{"compound": "bare TiN (100) substrate", "system": "surface Ti atom (bonded to 5 N, and to 2 C of the adsorbate; 0.4 Å above the adsorbate-free surface's top heavy atom) beside intact adsorbed 3-hexyne, coverage 0.86 per nm²", "method": "r2SCAN on r2SCAN+rVV10 geometries", "remark": "a bond of the surface opens", "Bader effective charge of titanium in the ground state [e]": 1.82, "Ti Bader charge (core-hole state, incl. hole charge) [e]": 1.50}
{"compound": "O-enriched TiN(001)/monoclinic HfO2(010)/TiN(001) heterostructure (O excess of 7.5 nm⁻²)", "system": "Ti atom (bonded to 3 O at 1.85 to 2.14 Å and 4 N at 2.20 to 2.42 Å; 0.6 Å outside the electrode's outer plane) in a stack", "method": "r2SCAN meta-GGA", "remark": "one small model of the interface", "Bader atomic charge QB(Ti) in the electronic ground state [e]": 2.16}
{"compound": "pristine C54 TiSi2(001)", "system": "surface Ti atom (bonded to 8 Si, and to N of the adsorbate; level with the adsorbate-free surface's top heavy atom) beside intact adsorbed pyrrole, coverage 0.64 per nm²", "method": "r2SCAN on r2SCAN+rVV10 geometries", "remark": "the thin slab distorts; the surface is metastable, as it has a lower form", "Bader effective charge of titanium in the ground state [e]": 1.32, "Ti Bader charge (core-hole state, incl. hole charge) [e]": 0.92}
{"compound": "rutile TiO2", "system": "nearest-neighbor V_Ti–H_i pair, charge -3", "method": "r2SCAN meta-GGA", "net Bader charge of one titanium atom located 3.7 Å from the centre of the defect [e]": 2.30, "net Bader charge of one titanium atom located 4.0 Å from the centre of the defect [e]": 2.30}